Calculated properties

LiV2O4 (space group Fd-3m) by r2SCAN -> density 4.15 g/cm³, energy above competing phases 12 meV/atom, cohesive energy 5.80 eV/atom, states at Fermi level 0.15 per eV per atom